Computed values

We ran PBEsol+DMFT on MnCoSi in Pnma and found that its largest lasting moment of a d shell in the paramagnet is 2.524 μB and its largest instantaneous moment of a d shell is 2.947 μB.

When Ni4AlGaSi2Ge4 in P1 (periodic 1/1 multilayer) is calculated with DFT-PBEsol, the density of states within about 0.4 eV of the Fermi level is 0.252 states/eV per atom.

We ran DFT-r2SCAN on Ti2CdAu in Pmm2 (periodic 3/3 multilayer) and found that its computed band gap is 0.00 eV.

We ran rMS-RPBEl on WC-type MoN and found that its density of states within about 0.4 eV of the Fermi level is 0.551 states/eV per atom.

We ran PBEsol+DMFT on Mn2CoAl in F-43m and found that its largest lasting moment of a d shell in the paramagnet is 3.161 μB and its largest instantaneous moment of a d shell is 3.417 μB.

When BaSrC4 in C2/m (periodic 2/2 multilayer) is calculated with PET-OMat-S+D3(BJ) (machine-learned potential), the volume is 21.0 Å³/atom.

We ran DFT-PBEsol on MnIrPt2 in P4/mmm (remark: not the ground state) and found that its bulk modulus is 277 GPa.

We ran DFT (LDA) on HfAuGa in F-43m and found that its formation energy is -0.52 eV/atom.

We ran HSE12s on a sheet of ZnSnO3 (2L, θ = 0°, O aligned over a deeper O atom) and found that its computed band gap is 0.41 eV.

When TaNb3Co2Ni2 in I4mm (1 + 1 superlattice) is calculated with HISS, the computed band gap is 0.00 eV.

We ran DFT-HSE06 on Ag2SiSTe2 in Cmc2_1 and found that its formation energy is -0.22 eV/atom.

When AgRuRh2Co2 in Pmm2 (periodic 1/1 multilayer) is calculated with DFT-r2SCAN, the net magnetic moment is 0.95 μB/atom.